DFT-HSE06 predicts that BaAuIn in No. 187 has an elastic stiffness c13 of 25.61 GPa, an elastic stiffness c33 of 38.02 GPa, an elastic stiffness c44 of 17.17 GPa, a ν<sub>VRH</sub> of 0.329, an isotropic aggregate V<sub>P</sub> of 2.696 km/s and a transverse sound velocity v<sub>t</sub> of the polycrystalline aggregate of 1.361 km/s.
DFT-PBEsol predicts that LaLuSbTe in No. 160 has an elastic stiffness c13 of 51.79 GPa, an elastic stiffness c33 of 86.79 GPa, an elastic stiffness c44 of 54.85 GPa, a directionally averaged bare plasma frequency of 4.162 eV, an intraband plasma energy for polarisation parallel to the basal plane of 4.046 eV and a c-axis Drude plasma frequency of 4.383 eV.